Calculated properties

We ran DFT-r2SCAN on Cu2ScO4 (#88) and found that its direction-averaged coefficient of linear thermal expansion (CLTE) at 300 K is 7.9 ppm/°C, its average linear CTE (300–1000 K) is 9.4 ppm/°C, its fully quasi-harmonic thermal expansion coefficient at 300 K is 8.1 ppm/°C, its mode-averaged Grüneisen parameter ⟨γ⟩ at T = 300 K is 1.33, its isochoric temperature derivative of pressure at 300 K is 4.2 MPa/K and its volumetric expansion from zero-point vibrations relative to the static lattice is 0.79 % of volume.
Experimentally, Sc2O3 (Ia-3) has a linear thermal expansion coefficient of 7.7 10⁻⁶/K (293 to 2073 K). When cubic Sc2O3 (Ia-3) is calculated with DFT-r2SCAN, the direction-averaged coefficient of linear thermal expansion (CLTE) at 300 K is 7.0 ppm/°C, the average linear CTE (300–1000 K) is 8.5 ppm/°C, the fully quasi-harmonic thermal expansion coefficient at 300 K is 7.2 ppm/°C, the mode-averaged Grüneisen parameter ⟨γ⟩ at T = 300 K is 1.42, the isochoric temperature derivative of pressure at 300 K is 3.7 MPa/K and the volumetric expansion from zero-point vibrations relative to the static lattice is 0.76 % of volume.